Within r2SCAN+rVV10 with HSE06 band edges, H_i in trigonal bismuth(III) iodide (P-31m) (at the allowed chemical potentials that minimize its formation energy) is found to have an E_form at the VBM (q = +1) of 0.08 eV and an E_form at the VBM (q = -1) of 3.92 eV. the ε-tantalum(III) nitride(10-10) surface (P-62m) (outermost layer half a plane of TaN, subsurface Ta) was studied in DFT (r2SCAN), where its avg. surface energy γ_s equals 3.30 J m-2 and its mean surface stress (f_xx + f_yy)/2 (tension positive) equals 1.7 N/m. Within DFT (r2SCAN), Va_O[0] in quadruple perovskite LaCu3Ru4O12 (O-rich chemical potentials) is found to have a formation energy E_f of 3.7 eV. Within DFT (r2SCAN), the triclinic Co7Al12(001) surface (P-1) (outermost layer Al, subsurface Co and, on the other side, outermost layer Al, subsurface 2 Al) is found to have an avg. surface energy γ_s of 2.04 J m-2 and a mean surface stress (f_xx + f_yy)/2 (tension positive) of 1.4 N/m. Within DFT (r2SCAN), the (101) surface of anatase TiO2 (I41/amd) (ending in O over Ti) is found to have a surface energy per unit area of 0.7 J m-2. When TiO2 (anatase, I41/amd) is measured, the mean surface energy is 0.74 J/m² (anhydrous surface). rhombohedral SnVO2 (R-3m) was studied in DFT (r2SCAN), where its ΔH_f equals -1.9 eV atom⁻¹. Within hybrid DFT (HSE06), O_As in CaAl2Si2-type BaMg2As2 (P-3m1) is found to have an E(+/0) - E_VBM of 1.49 eV and an E_CBM - E(+/0) of 0.18 eV. Within r2SCAN+U, the monoclinic Sr7Mn4O12(011) surface (P21/c) (outermost layer half a plane of O, subsurface O) is found to have an out-of-plane displacement of outer oxygen atoms (positive away from the slab centre) of -1.37 angstrom. Within hybrid DFT (HSE06), the monoclinic InGa7N8(001) surface (Cm) (outermost layer Ga2N2, subsurface N, from the bulk band edges) is found to have an electron affinity of 3.4 eV. the monoclinic LiSr2Al(CN2)4(11-1) surface (C2/c) (outermost layer LiAl, subsurface 3 N) was studied in DFT (r2SCAN), where its occupied surface-state energy referenced to the valence band top equals 0.80 eV and its mean tensile surface stress (τ_11 + τ_22)/2 equals -0.8 N/m. Within r2SCAN with HSE06 band edges, As_i in CuPt-ordered GaAlAs2 (at the allowed chemical potentials that minimize its formation energy) (remark: further charges may be stable) is found to have a formation energy with the Fermi level at midgap of 3.66 eV. Within hybrid DFT (HSE06), a nearest-neighbor H_i–Li_Zn pair in cubic zinc monoselenide is found to have a binding energy E_b ((Li_Zn–H_i)[0] from Li_Zn[-] + H_i[+], positive means attraction) of 0.77 eV and a binding energy E_b ((Li_Zn–H_i)[2-] from Li_Zn[-] + H_i[-], positive means attraction) of -0.35 eV. Within hybrid DFT (HSE06), H_i in triclinic Bi25GaO39 (P1) is found to have an E(+/-) - E_VBM of 2.85 eV and an E_CBM - E(+/-) of 0.57 eV. Within DFT (r2SCAN), the tetragonal NpCu4Al8(101) surface (I4/mmm) (outermost layer Al, subsurface Cu2Al2) is found to have a work function Φ of 4.3 eV. Zn on Al's site next to a vacancy of N in wurtzite AlN (P63mc) was studied in PBE0, where its E(2+/+) - E_VBM equals 1.76 eV, its E(+/0) - E_VBM equals 1.83 eV, its E(0/-) - E_VBM equals 5.26 eV and its E(-/2-) - E_VBM equals 5.83 eV. the orthorhombic iron tetraboride(100) surface (outermost layer half a plane of Fe, subsurface B) was studied in DFT (r2SCAN), where its mean tensile surface stress (τ_11 + τ_22)/2 equals 2.9 N/m.